Simulation summary

Formula; Symmetry; System; Functional; Remark; Result
AgInSn; P3m1; -; DFT (PBE); -; density of states within about 0.2 eV of the Fermi level 0.441 states/eV per atom
PaC2; I4/mmm; (001) surface, 12.2 Å film; DFT (LDA); -; density of states within about 0.2 eV of the Fermi level 0.963 states/eV per atom
Ag2CuIn; P3m1; (11-20) surface, 4.5 Å film; DFT (r2SCAN); doubtful; density of states within about 0.2 eV of the Fermi level 0.394 states/eV per atom
IrRh; Pmmm; (110) surface, 4.4 Å film; MS2; -; density of states within about 0.2 eV of the Fermi level 1.569 states/eV per atom
fcc Ca; Fm-3m; (110) surface, 7.8 Å film; DFT (r2SCAN); -; density of states within about 0.2 eV of the Fermi level 1.214 states/eV per atom
In1 Pb4 Te5(100) surface; I4/mmm, no. 139; slab thickness = 9.0 Å; DFT (PBE); -; density of states within about 0.2 eV of the Fermi level 0.118 states/eV per atom
Hf1 S2 Se2 Sn1; P2/m, no. 10; isolated sheet, number of layers: 2; PBE+D3(BJ); doubtful; density of states within about 0.2 eV of the Fermi level 0.139 states/eV per atom
Ni3Cd2Sn2; C2/m; (001) surface, 4.9 Å film; DFT (PBE); -; density of states within about 0.2 eV of the Fermi level 0.742 states/eV per atom
ordered Ta0.5Nb0.5As0.5P0.5(010) surface; Imm2, no. 44; slab thickness = 6.8 Å; DFT (LDA); -; density of states within about 0.2 eV of the Fermi level 0.553 states/eV per atom
NbMo2CN2; P3m1; (11-20) surface, 7.3 Å film; DFT (r2SCAN); -; density of states within about 0.2 eV of the Fermi level 0.455 states/eV per atom
ordered Hf0.5Ti0.5Si2(110) surface; F222, no. 22; slab thickness = 8.5 Å; DFT (PBEsol); -; density of states within about 0.2 eV of the Fermi level 0.592 states/eV per atom
Ta2C; -; (10-10) film, about 8 Å thick; WC; -; density of states within about 0.2 eV of the Fermi level 0.860 states/eV per atom
Ru1 Sc1; -; (110) thin film, ~9 Å thick, outermost Sc replaced by Nb; DFT (PBEsol); -; density of states within about 0.2 eV of the Fermi level 0.778 states/eV per atom
cobalt distannide(101) surface; I4/mcm, no. 140; slab thickness = 8.3 Å; DFT (PBE); -; density of states within about 0.2 eV of the Fermi level 0.740 states/eV per atom
Au1 Sb2 Sn2; C2/c, no. 15; -; DFT (r2SCAN); -; density of states within about 0.2 eV of the Fermi level 0.384 states/eV per atom
Ag2 Al1 Cu1; I-4m2, no. 119; -; DFT (PBEsol); -; "density of states within about 0.2 eV of the Fermi level 0.312 states/eV per atom; mean Fermi velocity 9.997 10⁵ m/s"
Ru2Rh; C2/c; (001) surface, 4.2 Å film; DFT (PBEsol); -; density of states within about 0.2 eV of the Fermi level 1.365 states/eV per atom
hcp Ge; P63/mmc; (0001) surface, 7.5 Å film; PW91; doubtful; density of states within about 0.2 eV of the Fermi level 0.639 states/eV per atom
La1 P2 Ru2(101) surface; I4/mmm, no. 139; slab thickness = 11.3 Å; DFT (PBE); -; density of states within about 0.2 eV of the Fermi level 0.629 states/eV per atom
C3 Hf2 Zr1; Immm, no. 71; -; DFT (PBE); -; density of states within about 0.2 eV of the Fermi level 0.143 states/eV per atom
Ge4 Si2 Ta3(001) surface; C2, no. 5; slab thickness = 6.7 Å; MS2; -; density of states within about 0.2 eV of the Fermi level 0.852 states/eV per atom
Mn1 Ni3; -; (111) thin film, ~8 Å thick, outermost Ni replaced by Pd; WC; -; "density of states within about 0.2 eV of the Fermi level 1.045 states/eV per atom; spin polarisation near the Fermi level -17.86 %; largest spin moment on one atom 3.682 μB"
B1 Fe1 Ni1(010) surface; Ima2, no. 46; slab thickness = 5.0 Å; vdW-DF-cx; -; "density of states within about 0.2 eV of the Fermi level 0.879 states/eV per atom; spin polarisation near the Fermi level -56.20 %; largest spin moment on one atom 2.787 μB"
SrAlGe; P-6m2; (11-20) surface, 12.9 Å film; DFT (PBEsol); -; density of states within about 0.2 eV of the Fermi level 0.371 states/eV per atom
Co2 Pd1; -; (001) thin film, ~12 Å thick ({110} of the parent cubic lattice), outermost Co replaced by Fe; DFT (PBE); -; "density of states within about 0.2 eV of the Fermi level 1.226 states/eV per atom; spin polarisation near the Fermi level -77.45 %; largest spin moment on one atom 3.037 μB"
Mg1 Pt1 Sc1 Si1(10-10) surface; P6_3mc, no. 186; slab thickness = 7.5 Å; DFT (PBEsol); -; density of states within about 0.2 eV of the Fermi level 0.450 states/eV per atom
Ge1 Ni2 Y2; -; (100) thin film, roughly 8 angstroms thick, using the ordered phase's crystallographic axes; DFT (PBEsol); -; density of states within about 0.2 eV of the Fermi level 0.723 states/eV per atom
GaAl2; I4/mmm; -; SCAN; -; density of states within about 0.2 eV of the Fermi level 0.395 states/eV per atom
C1 Hf1 N1 Ti1(11-20) surface; R3m, no. 160; slab thickness = 9.5 Å; DFT (PBE); -; density of states within about 0.2 eV of the Fermi level 0.411 states/eV per atom
Hf1 N2 Ta1(11-20) surface; P-6m2, no. 187; slab thickness = 9.0 Å; DFT (PBEsol); -; density of states within about 0.2 eV of the Fermi level 0.475 states/eV per atom
C1 Hf2 N1(100) surface; C2/m, no. 12; slab thickness = 9.7 Å; DFT (PBEsol); -; density of states within about 0.2 eV of the Fermi level 0.370 states/eV per atom
B2 Fe1 Ni1(010) surface; P2_1/m, no. 11; slab thickness = 4.5 Å; DFT (PBEsol); doubtful; density of states within about 0.2 eV of the Fermi level 0.677 states/eV per atom